Calculated properties

| Crystal | Space group | Theory | Result |
|---|---|---|---|
| InP₃ (indium triphosphide) | R3̄m, no. 166 | DFT (r2SCAN) | In 5s orbital occupancy per atom 1.1; occupied In 5s band centre relative to E_F -5.58 eV; In 5p orbital occupancy per atom 1.7; P 3p orbital occupancy per atom 3.4; occupied P 3p band centre relative to E_F -3.63 eV |
| Cu₁₄ZnAs | Amm2, no. 38 | DFT (r2SCAN) | Cu 3d orbital occupancy per atom 9.8; occupied Cu 3d band centre relative to E_F -3.07 eV; Zn 3d orbital occupancy per atom 10; occupied Zn 3d band centre relative to E_F -7.99 eV; As 4s orbital occupancy per atom 1.8; occupied As 4s band centre relative to E_F -11.70 eV |
| Ti₃Pd₃GeSi₂ | P6̄2m, no. 189 | DFT (r2SCAN) | Ti 3d orbital occupancy per atom 2.9; occupied Ti 3d band centre relative to E_F -1.84 eV; Pd 4d orbital occupancy per atom 9.2; occupied Pd 4d band centre relative to E_F -4.10 eV; Ge 4s orbital occupancy per atom 1.4; occupied Ge 4s band centre relative to E_F -9.36 eV |
| Ti₂Pd₂InAl | P6̄m2, no. 187 | DFT (r2SCAN) | In 5p orbital occupancy per atom 2.5; occupied In 5p band centre relative to E_F -3.06 eV; Al 3p orbital occupancy per atom 2.4; occupied Al 3p band centre relative to E_F -2.98 eV |
| Ni₃RuGa₄ | P4/mmm, no. 123 | DFT (r2SCAN) | Ga 4p orbital occupancy per atom 2.3; occupied Ga 4p band centre relative to E_F -4.69 eV |
| CoAgZn₆ | P4/mmm, no. 123 | DFT (r2SCAN) | Co 3d orbital occupancy per atom 8.0; occupied Co 3d band centre relative to E_F -2.31 eV; Ag 4d orbital occupancy per atom 9.8; occupied Ag 4d band centre relative to E_F -5.80 eV; Zn 3d orbital occupancy per atom 10; occupied Zn 3d band centre relative to E_F -7.94 eV |
| K₄GeO₄ (potassium orthogermanate) | P1̄, no. 2 | DFT (r2SCAN) | O 2p orbital occupancy per atom 5.2; O 2p-band center vs. VBM (occupied states) -1.08 eV |
| Mg₂NiIrAs₂ | Ibam, no. 72 | DFT (r2SCAN) | Ni 3d orbital occupancy per atom 8.9; occupied Ni 3d band centre relative to E_F -2.19 eV; Ir 5d orbital occupancy per atom 8.2; occupied Ir 5d band centre relative to E_F -3.33 eV; As 4s orbital occupancy per atom 1.7; occupied As 4s band centre relative to E_F -12.20 eV |
| C₆H₉Cl₃N₂O₅Sn | P1̄, no. 2 | r²SCAN+rVV10 | Cl 3p orbital occupancy per atom 5.5; Cl 3p-band center vs. VBM (occupied states) -1.91 eV |
| TaVO₅ | Pnma, no. 62 | DFT (r2SCAN) | Ta 5d orbital occupancy per atom 2.2; Ta 5d-band center vs. VBM (occupied states) -3.75 eV; V 3d orbital occupancy per atom 2.9; V 3d-band center vs. VBM (occupied states) -3.38 eV; O 2p orbital occupancy per atom 4.8; O 2p-band center vs. VBM (occupied states) -2.36 eV |
| C₂H₁₂Cl₄N₆Zn | P1̄, no. 2 | r²SCAN+rVV10 | H 1s orbital occupancy per atom 0.5; H 1s-band center vs. VBM (occupied states) -7.25 eV; Cl 3p orbital occupancy per atom 5.7; Cl 3p-band center vs. VBM (occupied states) -1.11 eV |
| K₂BeO₂ | P2₁/c, no. 14 | DFT (r2SCAN) | K 3p orbital occupancy per atom 5.9; K 3p-band center vs. VBM (occupied states) -12.81 eV; O 2p orbital occupancy per atom 5.2; O 2p-band center vs. VBM (occupied states) -1.53 eV |
| C₆H₈MnN₁₀O₂ | Aea2, no. 41 | r²SCAN+rVV10 | Mn 3d orbital occupancy per atom 5.2; Mn 3d-band center vs. VBM (occupied states) -1.82 eV; C 2p orbital occupancy per atom 2.2; C 2p-band center vs. VBM (occupied states) -6.43 eV; O 2p orbital occupancy per atom 4.7; O 2p-band center vs. VBM (occupied states) -5.11 eV |
| CsPdI₂Br₆ | C2, no. 5 | r²SCAN+rVV10 | Cs 5p orbital occupancy per atom 6.0; Cs 5p-band center vs. VBM (occupied states) -7.59 eV; Pd 4d orbital occupancy per atom 8.7; Pd 4d-band center vs. VBM (occupied states) -3.08 eV; I 5p orbital occupancy per atom 4.8; I 5p-band center vs. VBM (occupied states) -1.92 eV |
| NaLa₂NpO₆ | P2₁/c, no. 14 | r²SCAN+U | Np 5f orbital occupancy per atom 3.6; Np 5f-band center vs. VBM (occupied states) -1.64 eV; O 2p orbital occupancy per atom 4.7; O 2p-band center vs. VBM (occupied states) -2.94 eV |
| CsK2Ca2Cl7 | I4/mmm | r²SCAN+rVV10 | Cs 5p orbital occupancy per atom 6.0; Cs 5p-band center vs. VBM (occupied states) -6.16 eV; K 3p orbital occupancy per atom 6.0; K 3p-band center vs. VBM (occupied states) -11.55 eV; Cl 3p orbital occupancy per atom 5.8; Cl 3p-band center vs. VBM (occupied states) -1.11 eV |
| CoRh₆Pt₅ | Immm, no. 71 | DFT (r2SCAN) | Co 3d orbital occupancy per atom 7.5; occupied Co 3d band centre relative to E_F -3.04 eV; Rh 4d orbital occupancy per atom 8.2; occupied Rh 4d band centre relative to E_F -2.84 eV; Pt 5d orbital occupancy per atom 8.9; occupied Pt 5d band centre relative to E_F -3.83 eV |
| SrGe(BO₃)₂ | R3̄, no. 148 | DFT (r2SCAN) | Ge 4s orbital occupancy per atom 0.6; Ge 4s-band center vs. VBM (occupied states) -8.38 eV; Ge 4p orbital occupancy per atom 1.0; Ge 4p-band center vs. VBM (occupied states) -5.35 eV; B 2p orbital occupancy per atom 1.0; B 2p-band center vs. VBM (occupied states) -4.21 eV |
| C₃₈H₃₀N₂O₂ | P1̄, no. 2 | r²SCAN+rVV10 | C 2p orbital occupancy per atom 2.8; C 2p-band center vs. VBM (occupied states) -4.28 eV; H 1s orbital occupancy per atom 0.7; H 1s-band center vs. VBM (occupied states) -5.40 eV; O 2p orbital occupancy per atom 4.7; O 2p-band center vs. VBM (occupied states) -3.56 eV |
| glaserite-type Cs₃NaMo₂O₈ | - | DFT (r2SCAN) | Cs 5p orbital occupancy per atom 5.9; Cs 5p-band center vs. VBM (occupied states) -5.75 eV; Mo 4d orbital occupancy per atom 3.5; Mo 4d-band center vs. VBM (occupied states) -2.90 eV; O 2p orbital occupancy per atom 4.9; O 2p-band center vs. VBM (occupied states) -1.24 eV |
| CsRbSiTeSe2 | C2/m | r²SCAN+rVV10 | Cs 5p orbital occupancy per atom 6.0; Cs 5p-band center vs. VBM (occupied states) -8.17 eV; Rb 4p orbital occupancy per atom 6.0; Rb 4p-band center vs. VBM (occupied states) -10.75 eV; Si 3p orbital occupancy per atom 2.3; Te 5s orbital occupancy per atom 1.8 |
| Bi₄As₃ | R3̄m, no. 166 | r²SCAN+rVV10 | Bi 6s orbital occupancy per atom 1.9; occupied Bi 6s band centre relative to E_F -11.02 eV; Bi 6p orbital occupancy per atom 2.8; occupied Bi 6p band centre relative to E_F -3.28 eV; As 4s orbital occupancy per atom 1.8; occupied As 4s band centre relative to E_F -10.84 eV |
| Na2Ca2(CO3)3 | Amm2 | DFT (r2SCAN) | C 2p orbital occupancy per atom 1.4; C 2p-band center vs. VBM (occupied states) -5.88 eV; O 2p orbital occupancy per atom 4.9; O 2p-band center vs. VBM (occupied states) -3.06 eV |
| Sn₂ClF₃ | P2₁3, no. 198 | DFT (r2SCAN) | Sn 5s orbital occupancy per atom 1.8; Sn 5s-band center vs. VBM (occupied states) -3.41 eV; Sn 5p orbital occupancy per atom 0.9; Sn 5p-band center vs. VBM (occupied states) -3.14 eV; Cl 3p orbital occupancy per atom 5.5; Cl 3p-band center vs. VBM (occupied states) -1.64 eV |